Calculations on In2Ti7ScC4P2 (Aem2) (distant dopant pair) with r2SCAN meta-GGA yield a shortest Sc–Sc distance of 5.685 Å.
With r2SCAN meta-GGA, we obtain for V7ScTa4 (P2/m) (distant dopant pair) a shortest Sc–Sc distance of 4.951 Å.